With r2SCAN+U, we obtain for LaCr(AsO4)2 (P-3m1) a principal component of the electric field gradient at the lanthanum site of -24.9 ×10²¹ V/m², an asymmetry parameter of the electric field gradient at La of 0.00, a La quadrupolar coupling magnitude of 124 MHz, a highest zero-field quadrupole resonance frequency of the La nuclei of 26.6 MHz, a principal component of the electric field gradient at the chromium site of -0.99 ×10²¹ V/m² and an asymmetry parameter of the electric field gradient at Cr of 0.05.

With r2SCAN meta-GGA, we obtain for RuY3 (Cmcm) a principal component of the electric field gradient at the ruthenium site of -5.07 ×10²¹ V/m², an asymmetry parameter of the electric field gradient at Ru of 0.45, a Ru quadrupolar coupling magnitude of 56.4 MHz and a highest zero-field quadrupole resonance frequency of the Ru nuclei of 16.3 MHz.

Calculations on Tl5Se2Br (I4/mcm) with r2SCAN+rVV10 yield a principal component of the electric field gradient at the selenium site of 3.59 ×10²¹ V/m², an asymmetry parameter of the electric field gradient at Se of 0.23, a principal component of the electric field gradient at the bromine site of 3.83 ×10²¹ V/m², an asymmetry parameter of the electric field gradient at Br of 0.00, a Br quadrupolar coupling magnitude of 28.6 MHz and a highest zero-field quadrupole resonance frequency of the Br nuclei of 14.3 MHz.

Calculations on VHfSb (I4/mmm) with r2SCAN meta-GGA yield a principal component of the electric field gradient at the hafnium site of -17.6 ×10²¹ V/m², an asymmetry parameter of the electric field gradient at Hf of 0.00, a Hf quadrupolar coupling magnitude of 1436 MHz, a highest zero-field quadrupole resonance frequency of the Hf nuclei of 308 MHz, a principal component of the electric field gradient at the vanadium site of -2.55 ×10²¹ V/m² and an asymmetry parameter of the electric field gradient at V of 0.15.

Calculations on In2Hf (Cmmm) with r2SCAN meta-GGA yield a principal component of the electric field gradient at the hafnium site of 7.82 ×10²¹ V/m², an asymmetry parameter of the electric field gradient at Hf of 0.73, a Hf quadrupolar coupling magnitude of 638 MHz and a highest zero-field quadrupole resonance frequency of the Hf nuclei of 129 MHz.

With r2SCAN meta-GGA, we obtain for Zn2Ge3O8 (P4332) a principal component of the electric field gradient at the zinc site of 3.85 ×10²¹ V/m², an asymmetry parameter of the electric field gradient at Zn of 0.00, a Zn quadrupolar coupling magnitude of 11.3 MHz, a highest zero-field quadrupole resonance frequency of the Zn nuclei of 3.40 MHz, a principal component of the electric field gradient at the germanium site of -3.42 ×10²¹ V/m² and an asymmetry parameter of the electric field gradient at Ge of 0.57.

With r2SCAN+U, we obtain for MnCsO2 (C2/c) a principal component of the electric field gradient at the cesium site of -9.76 ×10²¹ V/m², an asymmetry parameter of the electric field gradient at Cs of 0.14, a Cs quadrupolar coupling magnitude of 0.810 MHz, a highest zero-field quadrupole resonance frequency of the Cs nuclei of 0.173 MHz, a principal component of the electric field gradient at the manganese site of 12.5 ×10²¹ V/m² and an asymmetry parameter of the electric field gradient at Mn of 0.24.

With r2SCAN meta-GGA, we obtain for Sn2Ta5Si (I4/mcm) a principal component of the electric field gradient at the tin site of 13.7 ×10²¹ V/m², an asymmetry parameter of the electric field gradient at Sn of 0.34, a principal component of the electric field gradient at the silicon site of 3.59 ×10²¹ V/m² and an asymmetry parameter of the electric field gradient at Si of 0.00.